Computed values

1. rhombohedral GaSiAsSe (space group R3m, no. 160): r2SCAN magnetic moment per atom 0.00 μB/atom